Computed values

[ωB97M-V//r2SCAN+rVV10] Ti(OMe)4 adsorbed on amorphous SiO2 with 4.1 OH per nm², coverage 0.69 × 10¹⁴ cm⁻², molecular state (remark: the same calculation in r2SCAN+rVV10 missed its lab check; one small patch, and a learned potential made the glass; counts from the monomer, though the vapour can be largely dimers; the surface is metastable, as it has a lower form): binding energy to the surface (negative if bound) = -1.47 eV